DFT results

A-type Y2O3 in P-3m1, (0001) surface, 11.6 Å film by HSE06@PBE -> ionization energy 7.58 eV
LuIn3 in Pm-3m by PET-MAD-S 1.6 (machine-learned potential) -> heat of formation -0.42 eV/atom
ordered Hg0.5Zn0.25Cd0.25Te in I-42m by revPBE+D3(BJ) -> mean atomic volume 32.9 A^3/atom
Ti2CrN3 in C2/m by DFT-LDA -> net magnetization 0.31 μB per atom
SnSi5C6 in P31m, substitutional Ge impurity at the Si site (site 2 of 2), 1-in-15 replacement by MACE-MPA-0 (machine-learned potential) -> substitution energy 1.21 eV
GeSi5(100) surface in Imm2, H-capped slab of thickness 5.8 Å by DFT (r2SCAN) -> surface formation energy with respect to the bulk and H2 molecules 0.171 J/m2
layered LiRhO2 by SevenNet-l3i5 (machine-learned potential) -> mean atomic volume 9.9 A^3/atom
Sr2Ni2SiGe in Pmm2, Ga substituting for Ge, 1 in 4 by DFT (PBEsol) -> lattice parameter a 4.012 angstrom, b-axis length 4.605 angstrom, unit-cell edge length c 6.935 angstrom, average of the 3 shortest interatomic distances from the doping site 2.390 angstrom, lattice volume change on a per-atom basis 0.253 %